Calculated properties

We ran rev-vdW-DF2 on RhO(chd) adsorbed on Rh(211) (chd: 1,3-cyclohexadiene) and found that its nearest-neighbor distance from adsorbate Rh to surface Rh is 2.59 angstrom, its d(C_ads–Rh_surf), shortest is 2.14 angstrom, its d(O_ads–Rh_surf), shortest is 1.88 angstrom, its maximum C–C bond distance in the adsorbate is 1.54 angstrom, its Rh–C bond length in the adsorbate is 2.14 angstrom and its Rh–O bond length in the adsorbate is 1.89 angstrom.